Within DFT-PBEsol, HfTa2C (space group Cmcm) is found to have a density of states N(E) averaged over approximately E_F ± 0.4 eV of 0.474 states/eV per atom and a total energy minus that of the Cmmm configuration in which 67% of pairs are unlike of 135.0 meV per atom.
Ag2MgSiTeSe3 (space group #9) was studied in DFT-r2SCAN, where its density of states N(E) averaged over approximately E_F ± 0.4 eV equals 0.364 states/eV per atom and its total energy minus that of the Cm configuration in which 67% of pairs are unlike equals 150.0 meV per atom.
W2VSnSe8 (space group P3m1) (on the lattice of W2VSnS8) was studied in r2SCAN+rVV10, where its density of states N(E) averaged over approximately E_F ± 0.4 eV equals 0.398 states/eV per atom.
LiScPdGe (lithium scandium palladium germanide) (space group #215) ((111) plane strained biaxially by -1.5%) was studied in DFT-r2SCAN, where its density of states N(E) averaged over approximately E_F ± 0.4 eV equals 0.435 states/eV per atom, its strain energy per atom equals 3.480 meV per atom and its average in-plane normal stress (+ tensile, − compressive) equals -2.339 GPa.
Within TM, GaB5N3Sb3 (space group #8) is found to have a density of states N(E) averaged over approximately E_F ± 0.4 eV of 0.158 states/eV per atom.
Within r2SCAN+rVV10, Nb3VAu2 (space group P-1) is found to have a density of states N(E) averaged over approximately E_F ± 0.4 eV of 0.670 states/eV per atom and a ΔE relative to the Amm2 configuration of 2.590 meV per atom.
BaAu2 (space group Cmmm) was studied in DFT-HSE06, where its density of states N(E) averaged over approximately E_F ± 0.4 eV equals 0.324 states/eV per atom, its Hill shear modulus equals 19.12 GPa, its VRH-averaged elastic modulus E equals 50.40 GPa, its ν_H equals 0.318, its polycrystalline P-wave velocity equals 2.651 km s⁻¹ and its transverse elastic wave velocity in the polycrystal equals 1.369 km s⁻¹.
intermetallic TaRuCoGa (space group #216) was studied in DFT-PBEsol, where its density of states N(E) averaged over approximately E_F ± 0.4 eV equals 0.599 states/eV per atom, its spin polarisation of the electronic states near the Fermi level equals 39.29 % and its largest on-site spin moment equals 0.803 μ_B.
Within r2SCAN+D3(BJ), Nb2Mo3Se10 (niobium molybdenum selenide) (space group #8) (remark: doubtful: the average over energy may be far from the value at the Fermi level itself, and can even change the other way) is found to have a density of states N(E) averaged over approximately E_F ± 0.4 eV of 0.280 states/eV per atom.
Within optB88-vdW, TiNb3S8 (space group P-3m1) (-3% biaxial strain in the (0001) plane, other dimensions held) is found to have a density of states N(E) averaged over approximately E_F ± 0.4 eV of 0.460 states/eV per atom.
intermetallic Fe2CoNi8 (space group #12) was studied in DFT-r2SCAN, where its density of states N(E) averaged over approximately E_F ± 0.4 eV equals 0.795 states/eV per atom, its spin polarisation of the electronic states near the Fermi level equals -64.24 % and its largest on-site spin moment equals 3.004 μ_B.
Within DFT (LDA), Ba3RuFe2O9 (barium ruthenium iron oxide) (space group #164) is found to have a density of states N(E) averaged over approximately E_F ± 0.4 eV of 0.480 states/eV per atom, a spin polarisation of the electronic states near the Fermi level of 22.08 % and a largest on-site spin moment of 2.922 μ_B.
Within rMS-RPBEl, Fe2NiZnC (iron nickel zinc carbide) (space group #123) (↑↑↓) is found to have a density of states N(E) averaged over approximately E_F ± 0.4 eV of 0.640 states/eV per atom, a spin polarisation of the electronic states near the Fermi level of -23.23 % and a largest on-site spin moment of 2.179 μ_B.
intermetallic ScAu6Zn (space group #8) was studied in HSE12s, where its density of states N(E) averaged over approximately E_F ± 0.4 eV equals 0.346 states/eV per atom.
Sc3La3P2As3Sb (space group #8) was studied in DFT-PBEsol, where its density of states N(E) averaged over approximately E_F ± 0.4 eV equals 0.199 states/eV per atom.
Within r2SCAN+D3(BJ), W3TaSSe7 (space group #156) (-1.5% strain along [11-20], no Poisson relaxation) is found to have a density of states N(E) averaged over approximately E_F ± 0.4 eV of 0.199 states/eV per atom, a strain energy per atom of 3.022 meV per atom and a uniaxial stress (tension positive) of -3.120 GPa.
Within DFT (LDA), intermetallic VGa12 (space group #204) is found to have a density of states N(E) averaged over approximately E_F ± 0.4 eV of 0.472 states/eV per atom, a spin polarisation of the electronic states near the Fermi level of -1.65 % and a largest on-site spin moment of 0.171 μ_B.
Within DFT-PBEsol, Pb3Ag2Zn2P4 (lead silver zinc phosphide) (space group #164) (in the Ca3Ag2Zn2P4 lattice) is found to have a density of states N(E) averaged over approximately E_F ± 0.4 eV of 0.151 states/eV per atom.
Sc4AsTeSe3 (space group #1) (Cm configuration) was studied in MS1, where its density of states N(E) averaged over approximately E_F ± 0.4 eV equals 0.332 states/eV per atom.
FeCo2B (space group Pnma) (+2.4% biaxial strain in the (010) plane, other dimensions held) was studied in DFT-PBEsol, where its density of states N(E) averaged over approximately E_F ± 0.4 eV equals 0.946 states/eV per atom, its spin polarisation of the electronic states near the Fermi level equals -54.40 %, its largest on-site spin moment equals 2.415 μ_B, its strain energy per atom equals 16.66 meV per atom and its average in-plane normal stress (+ tensile, − compressive) equals 11.44 GPa.
Within HSE12s+SOC, Zr5Se6Te4 (space group P-3m1) is found to have a density of states N(E) averaged over approximately E_F ± 0.4 eV of 0.191 states/eV per atom.
Sc5HfN5 (scandium hafnium nitride) (space group #12) was studied in DFT-HSE06, where its density of states N(E) averaged over approximately E_F ± 0.4 eV equals 0.230 states/eV per atom.
Within rev-vdW-DF2, Ni2CaSb2O4Se2 (space group #139) (under uniaxial strain of +1.2% in the [110] direction) is found to have a density of states N(E) averaged over approximately E_F ± 0.4 eV of 0.501 states/eV per atom, a strain energy per atom of 0.979 meV per atom and a uniaxial stress (tension positive) of 1.795 GPa.
intermetallic TiNiAl6 (space group #5) (under uniaxial strain of -2.4% in the [100] direction) was studied in WC, where its density of states N(E) averaged over approximately E_F ± 0.4 eV equals 0.403 states/eV per atom.